hydroxylated α-cristobalite SiO<sub>2</sub>(101) (single silanols, 4.9 OH/nm²), O atom (in C6H18HfMgN3O; bonded to Hf and Mg; accepting an H bond from O) of the adsorbed product of the step Mg-O-H* + Hf(NMe2)4 → Mg-O-Hf(NMe2)3* + HNMe2 (earlier: MgCp2 binds at O-H and loses Cp as CpH, then H2O replaces the grafted group's Cp with OH, releasing CpH), coverage 0.61 per nm² / r2SCAN on r2SCAN+rVV10 geometries (remark: the product may have lower forms) / initial-state Bader charge of O (no core hole) -1.32 e / Bader charge on O in the core-hole state, including the charge of the hole -0.77 e / adsorbate's uptake of Bader electrons in response to core ionisation (overstates the charge transfer) 0.10